crystal  case  functional  remark  smallest-magnitude principal value of the ⁷⁵As hyperfine tensor [MHz]  ⁷⁵As A-tensor principal value (second largest in magnitude) [MHz]  arsenic-75 hyperfine tensor eigenvalue with the largest absolute value [MHz]
zinc-blende gallium monoarsenide  defect pair of a hydrogen interstitial and boron at the gallium position (Hᵢ–B_Ga), charge 0, spin 1/2, about C3v symmetry, nucleus: As with 1 H at 2.02 Å and 3 Ga at 2.42 to 2.43 Å, with the most spin  DFT-HSE06  the isotropic part lacks core polarization; in a test radical the isotropic part was over 25% off the all-electron value  39.4  39.4  660